First-principles data

Task: estimate the DFT (PBEsol) result for Pca21-phase HfO₂ doped with 6.25% La and 6.25% Sc (cation-site basis) and containing 3.12% compensating O vacancies (O-site basis) (fully relaxed, one Hf₂₈La₂Sc₂O₆₂ special quasirandom structure (SQS), single-domain, x_1 along the long axis and x_3 along P, with P referenced to fluorite) (remark: not checked against measurements).
Answer: elastic tensor component C11 341 GPa, elastic tensor component C22 346 GPa, elastic tensor component C33 354 GPa, elastic tensor component C23 116 GPa, elastic tensor component C13 107 GPa and elastic tensor component C12 133 GPa